DFT-r2SCAN predicts that intermetallic Sr₅Rh₂Ag (space group I4/mcm) has a reflectivity at 450 nm of 49 %, a reflectivity at 550 nm of 52 %, a reflectivity at 633 nm of 52 % and a reflectivity at 650 nm of 52 %.
DFT-r2SCAN predicts that intermetallic InGaSn (space group Fmmm) has a reflectivity at 450 nm of 88 %, a reflectivity at 550 nm of 87 %, a reflectivity at 633 nm of 87 % and a reflectivity at 650 nm of 87 %.
DFT-r2SCAN predicts that tantalum ruthenium boride (TaRuB) (space group Pmma) has a reflectivity at 450 nm of 55 %, a reflectivity at 550 nm of 55 %, a reflectivity at 633 nm of 54 % and a reflectivity at 650 nm of 55 %.
r²SCAN+rVV10 gives Y3GeTe2 (space group C2/m) a reflectivity at 450 nm of 33 %, a reflectivity at 550 nm of 35 %, a reflectivity at 633 nm of 35 % and a reflectivity at 650 nm of 35 %.
DFT-r2SCAN gives intermetallic Sc₂MgZr (space group R3m) a reflectivity at 450 nm of 49 %, a reflectivity at 550 nm of 56 %, a reflectivity at 633 nm of 66 % and a reflectivity at 650 nm of 65 %.
DFT-r2SCAN gives BaAg2BSe4 (space group I-42m) a reflectivity at 450 nm of 22 %, a reflectivity at 550 nm of 15 %, a reflectivity at 633 nm of 11 % and a reflectivity at 650 nm of 11 %.
DFT-r2SCAN gives lanthanum rhodium selenide (LaRhSe) (space group P3m1) a reflectivity at 450 nm of 39 %, a reflectivity at 550 nm of 46 %, a reflectivity at 633 nm of 49 % and a reflectivity at 650 nm of 49 %.
DFT-r2SCAN predicts that intermetallic MgCuAu₆ (space group P4/mmm) has a reflectivity at 450 nm of 48 %, a reflectivity at 550 nm of 54 %, a reflectivity at 633 nm of 84 % and a reflectivity at 650 nm of 86 %.